Computed values

| compound | space group | theory | ΔE relative to the Cmcm configuration [meV per atom] |
|---|---|---|---|
| AgNCO | Cm | PBEsol+D3(BJ) | 10.15 |